When the cleavage of the Zn–O bond of the Zn(OH)(H2O)2–OIn(OH)2(H2O) cluster by H3PO4 in aqueous solution (model of In, Ga, Zn or Sn oxide, e.g. IGZO or ITO) (3 further explicit waters, etchant at 1 mol/L, a path on which the metal first binds the new group) is calculated with ωB97M-V/C-PCM//B3LYP-D4 (remark: this method missed its lab check; the change with temperature is unreliable; the metal has fewer neighbors than in many solids, so may react far more easily than its film; the metal may hold too few waters; ωB97M-V's barriers on metals are below measured ones; forms with a further bridge, which can be much lower, were left out), the log10 of the Eyring rate per bond in s⁻¹ (80 °C, 1 mol/L of etchant) is 9.0 and the log10 of the Eyring rate per bond in s⁻¹ (160 °C, 1 mol/L of etchant) is 9.7. We ran DFT (LDA) on ferroelectric Pca21-phase HfO2 with uncompensated V_O (1.56% of O sites) (clamped to the polar phase's (111) plane at +2% biaxial strain, in its own lowest orientation, Hf32O63 cell) (remark: not checked against measurements) and found that its computed band gap (counting any defect levels) is 1.6 eV. We ran PBEsol on HSE06 geometries on B on Si's site next to F on O's site in alpha-quartz SiO2 (P3221) (charge -1, spin 1/2, about C1 symmetry, nucleus: F with 1 B at 1.48 Å, part of the defect, 2.1 Å from the atom with the most spin) (remark: this charge is never the stable one; in a test radical the isotropic part was over 25% off the all-electron value) and found that its isotropic ¹⁹F hyperfine coupling a is 1001 MHz and its axial ¹⁹F hyperfine coupling b (A∥ = a + 2b) is 121 MHz. When the electron-induced gas-phase heterolysis of CF3CH2CHF2 to CHF2CH2⁺ and CF3⁻ with rearrangement of the cation (parent molecule: 1,1,1,3,3-pentafluoropropane) is calculated with PBE0-D3(BJ)//ωB97X-D3(BJ) (remark: not checked against measurements), the thermochemical threshold energy at 0 K is 10.11 eV. When lone W atom on a substrate-free pristine 1H-MoTe2 single layer is calculated with HSE06+rVV10 on r²SCAN+rVV10 geometries (remark: not checked against measurements; assumes that the spin changes freely), the barrier to pass through the sheet from its deepest site is 4.98 eV. When an O atom (bonded to 2 Ga and 1 Zn; 3.33 Å from the defect) at interstitial H (charge +1; as a hydroxyl; nearest metals Ga at 2.4 Å, Zn at 2.7 Å, Zn at 2.9 Å, Zn at 2.9 Å and Ga at 3.1 Å) in amorphous InGaZnO4 of low density (5.24 g/cm³) is calculated with DFT-r2SCAN (remark: not checked against measurements; a learned potential made the glass; without the cell's charged background, about 0.2 eV higher per unit of positive charge; with the core hole its sign may differ), the initial-state O 1s binding-energy shift (relative to its element's mean in the defect-free film) is 0.07 eV and the initial-state O 1s binding-energy shift (relative to the same atom without the defect) is 0.05 eV. We ran r²SCAN + transition-state theory with a kT/h prefactor on a Si dangling bond (backed by two O and one Si) near the interface of SiO2 on Si(110) (1.4 Å into the amorphous SiO2 from interface 1, total charge 0, reaction: Si• + H2O → Si-OH + H) (remark: one path at one site in one model; the released atom ends up bonded, not free; an end point may not be fully relaxed; more than one step, with one saddle converged; not checked against measurements) and found that its log10 of the zero-point-corrected reverse rate per second (at 125 °C) is -0.1 and its log10 of the zero-point-corrected reverse rate per second (at 400 °C) is 5.5. We ran RPBE//rev-vdW-DF2 on the cyclo[CCCCHCHCH] surface species on molybdenum (321) (remark: the same calculation in rev-vdW-DF2 missed its lab check) and found that its formation energy (against CH4(g) and H2(g)) is 7.46 eV. We ran PBE0-D3(BJ) on the gas-phase reaction NiCp(NO) → Ni(NO) + Cp (remark: not checked against measurements) and found that its reaction enthalpy at 298 K is 404.5 kJ/mol and its reaction entropy at 298 K and 1 bar is 217 J/(mol K). We ran r²SCAN+rVV10 on wurtzite-structure GaN with 25% of its cation sites occupied by La (stress-free, one quasi-random Ga36La12N48 cell, single domain) (remark: not checked against measurements) and found that its piezoelectric constant e33 is 1.03 C/m², its piezoelectric constant e31 is -0.74 C/m², its piezoelectric constant e15 is -0.57 C/m² and its piezoelectric constant e31,f of a clamped film is -1.16 C/m². We ran r²SCAN+rVV10 on rutile TiO2 with 1 Zn for Ti and 2 Ta for Ti in 8 formula units (lowest arrangement found, stress-free, space group Imm2) (remark: not checked against measurements) and found that its computed band gap is 2.4 eV. When HF2⁻ attack on SiH(OSiH3)2–OSiH3 (molecular model of HSQ) in water with cleavage of the Si–O bond (3 further explicit waters, etchant at 1 mol/L) is calculated with ωB97M-V/SMD//B3LYP-D4 (remark: this method missed its lab check), the electronic energy of the reactant complex relative to the separated reactants is -26.3 kJ/mol and the electronic energy of the product complex relative to the separated reactants is -69.3 kJ/mol. When alpha-HgNa (r2SCAN structure, axes c < a < b) is calculated with DFT-HSE06, the ballistic conductance per area (across the (111) plane) is 0.466 ×10¹⁵ S/m². When the reaction MeSH → SMe* + H* (by S-H scission; MeSH = methanethiol) on bare (111) face of copper (0.88 nm² cell) is calculated with RPBE//r²SCAN+rVV10 (remark: r2SCAN+rVV10 missed its lab check on barriers), the activation barrier (from the adsorbed state) is 0.60 eV and the transition-state energy (relative to the separated reactants) is 0.59 eV. We ran r²SCAN+rVV10 on the band of the bend of OH bonded to two Hf (mixed with the Hf-O stretch of OH bonded to two Hf; the 5th highest in wavenumber of 5 such; one mode per cell) at the reacting site after the step (O)2HfCl2* + H2O → (O)2HfCl(OH)* + HCl (earlier: HfCl4 binds at O-H and loses Cl as HCl, then the grafted group loses Cl as HCl to another O-H) on hydroxylated monoclinic HfO2(-111), with 2.3 terminal OH and 2.3 bridging OH per nm² (1.3 nm² cell) (remark: the product may have lower forms) and found that its share of the named motion in the band is 47 %. When P substituting for Rh at the Σ3 (112)[1-10] symmetric tilt grain boundary in RhAl with the CsCl structure (one solute atom per 0.87 nm²) is calculated with DFT-PBEsol (remark: not checked against measurements), the segregation energy from a substitutional site in bulk RhAl (negative if bound) (most stable site) is -1.24 eV.